Computed values

With DFT (r2SCAN), we obtain for am-ZrB2 (without spin polarization, covalent radii sum plus 0.45 Å tolerance for neighbours) (remark: a learned potential made the glass) a mean bond length between neighboring boron atoms of 1.78 Å, a mean B-Zr bond length of 2.59 Å and a mean bond length between neighboring zirconium atoms of 3.35 Å.